According to DFT (PBE), a copper-on-iron substitution (CuFe) in FeNiSi4 [R-3m, #166] (site fraction 1/4) has an electronic density of states near the Fermi level (within about 0.4 eV) of 0.302 states/eV per atom.

According to DFT (r2SCAN), a (010)-oriented AgTeTl surface [Pnma, #62] (4.8 Å thick layer) has a surface energy σ of 0.26 J/m2.